Simulation summary

| formula | symmetry | theory | result |
|---|---|---|---|
| rhombohedral Mn2Y3Se2 | R-3m | LDA | volume 19.9 Å³/atom |
| tetragonal Al2LiKS4 | I-4 | r2SCAN | computed least direct gap 4.22 eV |
| monoclinic TcAgCl6 | Pc | r2SCAN+rVV10 | largest atomic moment 1.77 μB; magnetisation 0.13 T; size of the spin polarisation at Fermi level 100 %; lead of parallel spins over the best other order 17.4 meV per magnetic atom |
| Pt4Zn5Ga3 | P-43m | r2SCAN | volume 17.2 Å³/atom |
| trigonal PbTl2O2 | P-3m1 | r2SCAN+rVV10 | bulk modulus 38 GPa |
| Li2CuO2 | Immm | constrained RPA (on PBEsol's bands without spin) | repulsion U in the frontier d bands by constrained RPA 3.5 eV; ratio U/W of the frontier d bands by constrained RPA 3.12; ratio of the cost of moving an electron between two ions to its orbitals' spread by hopping 4.29 |
| Na3Mg2SbO6 | C2/m | PBE | volume 11.5 Å³/atom |
| tetragonal GaCuTiGe | P4/nmm | r2SCAN+rVV10 | density 7.18 g/cm³; energy above competing phases 105 meV/atom; cohesive energy 4.34 eV/atom; states at Fermi level 0.47 per eV per atom |